First-principles data

Q: What does rev-vdW-DF2 give for CHCHCHCHCCC_ads on molybdenum (110)?
A: The shortest adsorbate-to-substrate C–Mo bond distance is 2.04 Å, the shortest adsorbate-to-substrate H–Mo bond distance is 2.04 Å, the maximum C-C bond length within the adsorbate is 1.44 Å and the C–H bond distance in the adsorbate is 1.15 Å.